We ran SOGGA11 on Sr2GaSiP (space group P21/m) and found that its E_f is -0.75 eV/atom.
When CuNpOP (space group #129) is calculated with DFT-LDA, the E_f is -1.56 eV/atom.
We ran r2SCAN meta-GGA on CoHfPtZr (space group #216) and found that its E_f is -0.65 eV/atom.
When S₃SeVW (space group #156) is calculated with rVV10, the E_f is -0.83 eV/atom.
When Zn2SnAs3 (space group Cm) is calculated with HSE06 hybrid DFT (remark: doubtful: it includes the strain energy of another functional's geometry), the E_f is -0.16 eV/atom.
We ran r2SCAN meta-GGA on CoIrMn₆ (space group #123) and found that its E_f is 0.38 eV/atom.
We ran r2SCAN meta-GGA on C₂InKO₆ (space group #148) and found that its E_f is -1.77 eV/atom.
We ran GGA-PBEsol on HfO₈Si₂Ti (space group #143) and found that its E_f is -2.93 eV/atom.
We ran rev-vdW-DF2 on SiF2O3S2 (space group P3121) and found that its E_f is -1.46 eV/atom.
When Hf₂Pt₃SSe₉ (space group #8) is calculated with PET-OMat-S (machine-learned potential) (remark: doubtful: it includes the strain energy of another functional's geometry), the E_f is -0.73 eV/atom.
When CCoFe₂Sc (space group #123) is calculated with SevenNet-l3i5 (machine-learned potential), the E_f is -0.32 eV/atom.
When BiCaNaO₆Ti (space group #216) is calculated with r2SCAN meta-GGA, the E_f is -2.25 eV/atom.
When O₉Sr₃Ta₂Zr (space group #164) is calculated with HSE06 hybrid DFT, the E_f is -3.06 eV/atom.
When Ag₂AlBO₄ (space group #82) is calculated with vdW-DF2, the E_f is -1.96 eV/atom.
We ran rSCAN on HgMgTe₂ (space group #31) and found that its E_f is -0.62 eV/atom.
We ran AM05 on KScTe₂ (space group #166) and found that its E_f is -1.22 eV/atom.